{"compound": "CrFeIr2", "space_group": "Pmmm", "system": "+2% biaxial strain in the (001) plane", "method": "HISS", "density of states within about 0.2 eV of the Fermi level [states/eV per atom]": 0.466, "spin polarisation near the Fermi level [%]": -5.60}